First-principles data

[HSE06] HMnOI (Pmc21): net magnetization = 0.00 Bohr magnetons per atom
[PBEsol] LiHoO2 (R-3m): net magnetization = 1.00 Bohr magnetons per atom
[PBEsol] TiCoCu (I4mm), at 5 GPa: net magnetization = 0.09 Bohr magnetons per atom
[HSE06] NiO (I4/mmm), spiral order, spins rotating in 120° steps: net magnetization = 0.00 Bohr magnetons per atom
[PBEsol] ScIrFeB2 (I-4m2): net magnetization = 0.22 Bohr magnetons per atom
[PBEsol] Co4Cu3 (I4/mmm): net magnetization = 0.85 Bohr magnetons per atom
[LDA] cubic Heusler Mn3Ga, (111) plane strained biaxially by +1%: net magnetization = 0.03 Bohr magnetons per atom; vs measured: Mn3Ga (cubic D0_3, Fm-3m): saturation moment per atom 0.133 μB (film, 300 K, on V-buffered MgO, possible atomic disorder)
[HSE06] wurtzite MnSe (remark: not the ground state): net magnetization = 2.50 Bohr magnetons per atom